Simulation summary

MACE-MPA-0 (machine-learned potential) gives Sc2ZrAlN in P4/mmm a single-crystal elastic constant C44 of 82.20 GPa, a ν_H of 0.212, a speed of sound (longitudinal, polycrystalline) of 7.093 km s⁻¹, a polycrystalline transverse sound velocity of 4.288 km s⁻¹ and an elastic Debye temperature θ_D of 546.6 K.

DFT (PBEsol) predicts that BaAl2ZrO6 in P-3m1 has a theoretical VBM–CBM gap of 2.07 eV.

PET-OMat-S (machine-learned potential) gives B4 MgSe a formation enthalpy of -1.26 eV/atom. When MgSe (phase not stated) is measured, the formation enthalpy is -272.9 kJ/mol.

DFT (r2SCAN) gives Ti3VMo2Ru2N4 in C2 a D_calc of 7.688 g/cm³, a mean distance to the closest neighbouring atom of 2.023 Å, a cell length a of 5.900 Å, a unit-cell parameter b of 8.006 Å, a length of lattice vector c of 5.895 Å and a conventional unit-cell parameter β of 90.01 deg.

DFT (r2SCAN) gives Nb2PtNi in P4/mmm a cell length a of 3.892 Å, a length of lattice vector c of 4.006 Å, a D_calc of 12.03 g/cm³ and a mean distance to the closest neighbouring atom of 2.752 Å.

DFT (r2SCAN) gives PbSnSSe in P2/m (+0.8% equibiaxial strain in (010)) a strain-induced change in total energy of 0.941 meV per atom and an average in-plane normal stress (+ tensile, − compressive) of 0.713 GPa.

DFT (PBEsol) gives TiCu5 in Cmmm (remark: without LO-TO splitting) a maximum zone-center phonon frequency (no LO-TO splitting) of 264 cm-1.

hybrid DFT (HSE06) gives B2 LuZn a theoretical VBM–CBM gap of 0.00 eV.